Simulation summary

We ran r2SCAN linear response, mean field on K2CuFeF6 (Fm-3m) (transition: Néel) and found that its molecular-field Néel point from a linear-response calculation is 32 K.
When CaVHO2 (P4/mmm) (transition: Néel) is calculated with PBE+U linear response, mean field, the molecular-field Néel point from a linear-response calculation is 659 K.
When Mn4WN5 (I-4) (transition: Néel) is calculated with r2SCAN linear response, mean field, the molecular-field Néel point from a linear-response calculation is 646 K.
When Li2FeN2 (Ibam) is calculated with r2SCAN linear response, mean field, the molecular-field Néel point from a linear-response calculation is 1906 K.
When Cr5F13 (C2/m) (transition: Néel) is calculated with r2SCAN+U linear response, the molecular-field Néel point from a linear-response calculation is 963 K, the Curie-Weiss temperature from linear response is -539 K and the energy width of the spin-wave dispersion from a linear-response (LR) calculation is 85 meV.
We ran r2SCAN linear response, mean field on La3BiFe4O12 (Pm) and found that its molecular-field Néel point from a linear-response calculation is 872 K.
When CsCoO2 (Pna21) (transition: Néel) is calculated with r2SCAN linear response, the molecular-field Néel point from a linear-response calculation is 934 K, the Curie-Weiss temperature from linear response is -808 K, the energy width of the spin-wave dispersion from a linear-response (LR) calculation is 142 meV and the magnon velocity from linear response is 45.9 km/s.
When K2RuNbO6 (P4/mmm) (transition: Néel) is calculated with r2SCAN linear response, mean field, the molecular-field Néel point from a linear-response calculation is 761 K.
We ran r2SCAN linear response on Na2CoS2 (Ibam) and found that its molecular-field Néel point from a linear-response calculation is 474 K.
We ran r2SCAN linear response, mean field on KFe2N2 (I4/mmm) (transition: Néel) and found that its molecular-field Néel point from a linear-response calculation is 1698 K.
We ran r2SCAN linear response, mean field on Cs2MnSnCl6 (Fm-3m) (transition: Néel) and found that its molecular-field Néel point from a linear-response calculation is 11 K.
When K2TcCl6 (Fm-3m) is calculated with r2SCAN linear response, mean field, the molecular-field Néel point from a linear-response calculation is 26 K.
When CsFeF4 (P4/nmm) is calculated with r2SCAN linear response, mean field, the molecular-field Néel point from a linear-response calculation is 451 K.
When Rb2NiPdF6 (I4/mmm) is calculated with r2SCAN linear response, mean field, the molecular-field Néel point from a linear-response calculation is 75 K.
When SrFe2O4 (R32) is calculated with r2SCAN linear response, mean field, the molecular-field Néel point from a linear-response calculation is 1687 K.
When Fe3CrO6 (Pc) (transition: Néel) is calculated with r2SCAN+U linear response, the molecular-field Néel point from a linear-response calculation is 850 K, the Curie-Weiss temperature from linear response is -805 K, the energy width of the spin-wave dispersion from a linear-response (LR) calculation is 103 meV and the magnon velocity from linear response is 26.9 km/s.
We ran r2SCAN linear response, mean field on Sr2CrRuO6 (Pmma) and found that its molecular-field Néel point from a linear-response calculation is 613 K.
We ran r2SCAN linear response, mean field on KMnFeF6 (Pmmm) and found that its molecular-field Néel point from a linear-response calculation is 606 K.
We ran r2SCAN linear response, mean field on KRh(PO4)2 (C2/m) and found that its molecular-field Néel point from a linear-response calculation is 127 K.
When Ca2CuO3 (Immm) is calculated with r2SCAN linear response, mean field, the molecular-field Néel point from a linear-response calculation is 490 K.
When K3Fe2Cl9 (C2) (transition: Néel) is calculated with r2SCAN linear response, mean field, the molecular-field Néel point from a linear-response calculation is 265 K.
When KRuF4 (Cmcm) is calculated with r2SCAN linear response, mean field, the molecular-field Néel point from a linear-response calculation is 124 K.
When BaCoOS (Cmcm) is calculated with r2SCAN linear response, mean field, the molecular-field Néel point from a linear-response calculation is 428 K.
We ran r2SCAN linear response, mean field on TlCuO3 (R3c) and found that its molecular-field Néel point from a linear-response calculation is 830 K.